First-principles data

formula; space group; theory; bulk modulus [GPa]
CsRbPtH₂; R3m, No. 160; LDA; 17